ErPtAl (No. 62); DFT-r2SCAN; interband ε2 at 0.5 eV: 39; interband ε2 at 0.75 eV: 43; interband ε2 at 1 eV: 42; interband ε2 at 1.25 eV: 35; interband ε2 at 1.5 eV: 24; interband ε2 at 2 eV: 15
V4CoIr5 (No. 123); DFT-r2SCAN; interband ε2 at 0.5 eV: 80; interband ε2 at 0.75 eV: 47; interband ε2 at 1 eV: 31; interband ε2 at 1.25 eV: 31; interband ε2 at 1.5 eV: 31; interband ε2 at 2 eV: 33
Pt2Ag7Au2 (C2/m); DFT-r2SCAN; interband ε2 at 3 eV: 9.0; interband ε2 at 5 eV: 4.2
SrLa2Ga6 (No. 191); DFT-r2SCAN; interband ε2 at 3 eV: 15; interband ε2 at 5 eV: 8.7
ScPtZn3 (No. 11); DFT-r2SCAN; interband ε2 at 3 eV: 14; interband ε2 at 5 eV: 9.1
Mg2Au3Zn4 (No. 12); DFT-r2SCAN; interband ε2 at 0.5 eV: 58; interband ε2 at 0.75 eV: 49; interband ε2 at 1 eV: 47; interband ε2 at 1.25 eV: 46; interband ε2 at 1.5 eV: 39; interband ε2 at 2 eV: 23
Pd5Sn3 (No. 65); DFT-r2SCAN; interband ε2 at 3 eV: 10; interband ε2 at 5 eV: 8.7
D03 Fe3Co; DFT-r2SCAN; interband ε2 at 3 eV: 13; interband ε2 at 5 eV: 5.9
ScAg2Bi (No. 123); DFT-r2SCAN; interband ε2 at 3 eV: 14; interband ε2 at 5 eV: 8.1
Ca5Zn4Ge (No. 123); DFT-r2SCAN; interband ε2 at 0.5 eV: 76; interband ε2 at 0.75 eV: 23; interband ε2 at 1 eV: 13; interband ε2 at 1.25 eV: 10; interband ε2 at 1.5 eV: 7.2; interband ε2 at 2 eV: 9.3
SrRh2Zn (No. 166); DFT-r2SCAN; interband ε2 at 0.5 eV: 48; interband ε2 at 0.75 eV: 64; interband ε2 at 1 eV: 30; interband ε2 at 1.25 eV: 24; interband ε2 at 1.5 eV: 17; interband ε2 at 2 eV: 11
Yb3Ge5 (P-62m); DFT-r2SCAN; interband ε2 at 0.5 eV: 45; interband ε2 at 0.75 eV: 51; interband ε2 at 1 eV: 33; interband ε2 at 1.25 eV: 26; interband ε2 at 1.5 eV: 28; interband ε2 at 2 eV: 22